gas-phase dissociation GeMe(NH2)3 → Ge(NH2)3 + CH3 | r2SCAN-D4//ωB97X-D3(BJ) (remark: not checked against measurements) | bond dissociation energy (BDE) at 0 K: 2.98 eV
dissociation of SnF2Br2 into SnF2Br and Br in the gas phase | PBE0-D3(BJ)//ωB97X-D3(BJ) (remark: not checked against measurements) | bond dissociation energy (BDE) at 0 K: 2.98 eV
gas-phase dissociation AlMe(nPr) → AlMe + nPr | ωB97M-V//ωB97X-D3(BJ) (remark: not checked against measurements) | bond dissociation energy (BDE) at 0 K: 1.53 eV
the gas-phase dissociation ZrHCl2 → ZrHCl + Cl | B2GP-PLYP-D3(BJ)//ωB97X-D3(BJ) (remark: not checked against measurements) | bond dissociation energy (BDE) at 0 K: 5.38 eV
gas-phase dissociation Ge(vinyl)2 → Ge(vinyl) + C2H3 | B2GP-PLYP-D3(BJ)//ωB97X-D3(BJ) (remark: not checked against measurements) | bond dissociation energy (BDE) at 0 K: 3.27 eV
dissociation of AlF3(CO) into AlF2(CO) and F in the gas phase | CCSD(T)//ωB97X-D3(BJ) (remark: not checked against measurements) | bond dissociation energy (BDE) at 0 K: 7.04 eV
gas-phase dissociation Mo(cod)(CO)4 → Mo(cod)(CO)3 + CO, cod: 1,5-cyclooctadiene | B2GP-PLYP-D3(BJ)//ωB97X-D3(BJ) (remark: not checked against measurements) | bond dissociation energy (BDE) at 0 K: 1.64 eV
the gas-phase dissociation NiI(NH2) → NiI + NH2 | r2SCAN-D4//ωB97X-D3(BJ) (remark: not checked against measurements) | bond dissociation energy (BDE) at 0 K: 3.22 eV
dissociation of AlHF into AlH and F in the gas phase | B2GP-PLYP-D3(BJ)//ωB97X-D3(BJ) (remark: not checked against measurements) | bond dissociation energy (BDE) at 0 K: 5.31 eV
the gas-phase dissociation 1,3-C4H6 → C2H3 + C2H3, parent molecule: 1,3-butadiene | B2GP-PLYP-D3(BJ)//ωB97X-D3(BJ) (remark: not checked against measurements) | bond dissociation energy (BDE) at 0 K: 4.93 eV
the gas-phase dissociation Zr(NMe2)(OH)2 → Zr(OH)2 + NMe2 | r2SCAN-D4//ωB97X-D3(BJ) (remark: not checked against measurements; a ground state's spin is unsure) | bond dissociation energy (BDE) at 0 K: 3.87 eV
the gas-phase dissociation Zr(SiMe3)Cl3 → Zr(SiMe3)Cl2 + Cl | ωB97M-V//ωB97X-D3(BJ) (remark: not checked against measurements) | bond dissociation energy (BDE) at 0 K: 5.25 eV